## Mg3CdAsSe2I in P1
HSE06 results
mixing enthalpy with respect to I-4 Cd₄AsSe₂I and I-4 Mg₄AsSe₂I: -4.369 meV atom⁻¹